Computed values

We ran r²SCAN+rVV10 on SbPbF7 [P-1] (pressurized to 1 GPa) and found that its CBM effective mass is 1.08 mₑ.

When Pb2NiBa [Cmcm] is calculated with PET-MAD-S 1.6 (machine-learned potential), the cell volume per atom is 28 Å3/atom.